First-principles data

RuGe [Pm-3m, cubic] by DFT (r2SCAN) → Ru 4d orbital occupancy per atom 7.5, occupied Ru 4d band center relative to the Fermi level -3.03 eV, Ge 4s orbital occupancy per atom 1.3, occupied Ge 4s band center relative to the Fermi level -10.04 eV, Ge 4p orbital occupancy per atom 2.5, occupied Ge 4p band center relative to the Fermi level -5.13 eV
HoScO3 [Pnma, orthorhombic] by DFT (r2SCAN) → mh* along b 0.64 m_e, hole effective mass along c 4.2 m_e, effective hole mass parallel to a 4.9 m_e